First-principles data

## bare NiSi (010) substrate (Pnma axes, b < a, c), Cl atom (bonded to Ge, and to Si of the surface) of intact adsorbed GeCl4, coverage 0.89 per nm²
r2SCAN+rVV10 results
remark: the thin slab distorts; the surface is metastable, as it has a lower form; partly dissociated, with a bond stretched by over 18%; at best metastable, as a reacted form is lower
bond length d(Cl-Ge): 2.48 Å
adsorbate–substrate bond distance d(Cl–Si): 2.23 Å
height above the topmost non-hydrogen atom of the adsorbate-free surface: 2.0 Å

## Si0.5Ge0.5(100)-(2×1), with one Cl on each dimer atom, surface Cl atom (bonded to Ge, and to Ga of the adsorbate; 0.1 Å above the adsorbate-free surface's top heavy atom) beside reacted GaEt3 (split into C4H10ClGa (with Cl from the slab, on Cl) and C2H5 (on Ge)), coverage 0.82 per nm²
r2SCAN+rVV10 results
remark: one random arrangement of the alloy; other products may be lower
bond length d(Cl-Ge): 2.26 Å
distance from surface Cl to the bonded Ga atom of the adsorbate: 2.53 Å